Calculated properties

The Ca-vacancy pair (Ca_{Ga}–Va_{Ga}) in beta-gallia (Ga sites with 4 O at avg. 1.84 Å and 6 O at avg. 2.00 Å, spin moment 2 μB for charge +2 and 1 μB for charge +1, metastable state at charges +2 and +1) was studied in HSE (remark: one charge is never the lowest (negative U); the same atoms are lower as another defect; may be a broken-symmetry spin state; the carrier's state changes on the way, so the curve is extrapolated; the carrier changes its orbital on the way; from an extrapolated curve; such barriers missed their lab check, and real ones can be far lower), where its classical capture barrier from the configuration-coordinate curves (electron capture at charge +2) equals 1.51 eV and its Marcus capture barrier (electron capture at charge +2) equals 1.52 eV.

A N dopant on an O site (N_{O}) in bixbyite scandium(III) oxide (total magnetization (μB): 0 for q = +1, 1 for q = 0) was studied in HISS (remark: a lower electronic state was found; the carrier changes its orbital on the way; one vibration describes it poorly; from an extrapolated curve; such barriers missed their lab check, and real ones can be far lower), where its classical capture barrier from the configuration-coordinate curves (electron capture at charge +1) equals 0.01 eV.

The Ga-H pair (Ga_{Al}–H_{i}) in sapphire (aluminium oxide) (spin-polarized, total moment 1 μB at charge state -2 and 0 μB at charge state -3, not the lowest-energy structure but a metastable one at charge state -3) was studied in r²SCAN (remark: the pair isn't bound at some charges; one charge would lose its carrier to a band; such barriers missed their lab check, and real ones can be far lower), where its classical capture barrier from the configuration-coordinate curves (electron capture at charge -2) equals 0.42 eV.

Within r²SCAN, Mg on In's site in bixbyite In2O3 (space group Ia-3) (on the In site with 6 O neighbours at a mean 2.19 Å, net spin 1 μB at charge 0 and 0 μB at charge -1, in a metastable form at charge -1) (remark: the same atoms are lower as another defect; the host also self-traps holes; from an extrapolated curve; such barriers missed their lab check, and real ones can be far lower) is found to have a classical capture barrier from the configuration-coordinate curves (hole capture at charge -1) of 0.02 eV and a Marcus capture barrier (hole capture at charge -1) of 0.06 eV.

Within HSE, a Pd dopant on a Zr site (Pd_{Zr}) in monoclinic zirconium oxide (total magnetization (μB): 1 for q = -3, 0 for q = -4) (remark: it has rearranged away from the named sites; a lower electronic state was found; the carrier changes its orbital on the way; one vibration describes it poorly; the host also self-traps holes; from an extrapolated curve; such barriers missed their lab check, and real ones can be far lower) is found to have a classical capture barrier from the configuration-coordinate curves (hole capture at charge -4) of 1.88 eV.

A C dopant on an O site (C_{O}) in o-hafnium dioxide (space group Pca21, orthorhombic) (4-coordinate O site, mean O–Hf bond length 2.18 Å, spin-only moments 1 μB (charge -1) and 0 μB (charge -2)) was studied in r²SCAN (remark: from an extrapolated curve; such barriers missed their lab check, and real ones can be far lower), where its classical capture barrier from the configuration-coordinate curves (hole capture at charge -2) equals 0.56 eV.

Within DD-r²SCAN, the Ca-S pair (Ca_{Ga}–S_{N}) in wurtzite gallium mononitride (space group P63mc, hexagonal) (total magnetization (μB): 1 for q = +1, 0 for q = 0) (remark: the carrier changes its orbital on the way; such barriers missed their lab check, and real ones can be far lower) is found to have a classical capture barrier from the configuration-coordinate curves (electron capture at charge +1) of 2.16 eV and a Marcus capture barrier (hole capture at charge 0) of 0.00 eV.

Within HISS, the As-Si pair (As_{Si}–Si_{i}) in diamond cubic elemental silicon (total magnetization (μB): 0 for q = +3, 1 for q = +2) (remark: one charge is never the lowest (negative U); the pair isn't bound at some charges; the carrier changes its orbital on the way; such barriers missed their lab check, and real ones can be far lower) is found to have a classical capture barrier from the configuration-coordinate curves (hole capture at charge +2) of 0.00 eV and a Marcus capture barrier (hole capture at charge +2) of 0.00 eV.